Calculated properties

At the hybrid DFT (HSE06) level, Na₂Te₂O₅ (001) (C2/c, No. 15) (O-terminated, with Te, Na, 2 O, O, Te, Na, 2 O, Na, Te, O, 2 O, Na, Te, O and TeO beneath, from the bulk band edges) shows a CBM depth below vacuum of 1.8 eV.
At the r2SCAN+U+rVV10 level, MnFe₂I₆Br₂ (P3̄, No. 147) shows a layer exfoliation energy of 11.1 meV/Å², an energy per atom required to isolate a layer from the bulk of 45 meV/atom and a monolayer E_vac − E_VBM of 7.05 eV.